DFT results

Task: estimate the DFT-PBEsol result for Na substituting for Ti in rock-salt TiC (space group Fm-3m) (1 in 16).
Answer: substitution energy 7.92 eV

Task: estimate the DFT-PBEsol result for Cd_Tl^0 in orthorhombic thallium cadmium antimonide (TlCdSb) (space group Pnma, orthorhombic) (24-atom simulation cell).
Answer: mean outward shift of the defect site's first shell of neighbours -0.021 Å and largest shift of a host atom 0.298 Å

Task: estimate the v2-sregTM result for monoclinic intermetallic Pt7Ag5(001) (space group C2/m, monoclinic) (6.9 Å thick).
Answer: theoretical band gap 0.00 eV

Q: What does DFT-PBEsol give for trigonal intermetallic BaMgZn2Ga2(11-20) (space group P-3m1, trigonal) (6.6 Å thick)?
A: The work function is 3.51 eV.

Task: estimate the hybrid DFT (HSE06) result for In_i^0 in cubic intermetallic Ir3In7 (space group Im-3m, cubic) (40-atom simulation cell) (remark: doubtful).
Answer: net spin moment of the cell 1 μB

Task: estimate the DFT-PBEsol result for Cr-site vanadium (site 2 of 2) in rhombohedral lanthanum chromium selenide (LaCr4Se8) (space group R-3m, rhombohedral) (on 1 of 8 sublattice sites).
Answer: lattice constant a 7.213 Å, lattice constant c 20.29 Å, mean distance from the doped site to its 6 nearest neighbours 2.533 Å and change in volume per atom 0.007 %

Task: estimate the WC result for tetragonal intermetallic RuCu2Al3 (space group P4/mmm, tetragonal) (remark: doubtful).
Answer: density of states within about 0.4 eV of the Fermi level 0.234 states/eV per atom

Task: estimate the DFT-PBEsol result for hexagonal lanthanum palladium silver germanide (La2PdAgGe2) (space group P-6m2, hexagonal).
Answer: bulk modulus 83 GPa

Q: What does r²SCAN+D3(BJ)-ATM give for O_i^0 in rhombohedral Al2C2NTi5 (space group R-3m, rhombohedral) (40-atom simulation cell)?
A: The density of states within about 0.4 eV of the Fermi level is 0.358 states/eV per atom.

Task: estimate the r²SCAN+D3(BJ) result for a neutral Te vacancy in 1T-HfTe2 (space group P-3m1) (27-atom cell, Hf-rich).
Answer: formation energy 1.76 eV

Q: What does N12 give for Ti2MoCu (space group Fm-3m)?
A: The density of states within about 0.4 eV of the Fermi level is 0.848 states/eV per atom.

Q: What does hybrid DFT (HSE06) give for orthorhombic intermetallic W2Pt3Pd (space group Pmm2, orthorhombic)?
A: The theoretical band gap is 0.00 eV.

Task: estimate the DFT (r2SCAN) result for Ga_Hg in tetragonal mercury selenide (HgSe) (space group P42/mnm, tetragonal) (on 1 of 16 sublattice sites).
Answer: theoretical gap between filled and empty levels 0.000 eV

Task: estimate the hybrid DFT (HSE06) result for tetragonal intermetallic Mn2FeCo(100) (space group I4/mmm, tetragonal) (3.4 Å thick).
Answer: density of states within about 0.2 eV of the Fermi level 0.232 states/eV per atom, spin polarisation near the Fermi level 4.23 % and largest spin moment on one atom 4.035 μB

Task: estimate the SevenNet-l3i5 (machine-learned potential) result for orthorhombic Cu2SiTe3(100) (space group Imm2, orthorhombic) (4.2 Å thick).
Answer: surface energy 0.25 J/m2

Task: estimate the OFR2 result for skutterudite P3Rh.
Answer: density of states within about 0.4 eV of the Fermi level 0.132 states/eV per atom